First-principles data

Q: What does r2SCAN on HSE06 geometries give for the (Hᵢ + Hᵢ) complex in α-quartz germanium dioxide (charge +1, spin 1/2, about C1 symmetry, nucleus: Ge with 4 O at 1.73 to 1.74 Å, 3.3 Å from the atom with the most spin) (remark: this charge is never the stable one)?
A: The ⁷³Ge NQCC (eQV_zz/h) is 9.15 MHz and the Voronoi spin population of the atom is 0.015 electrons.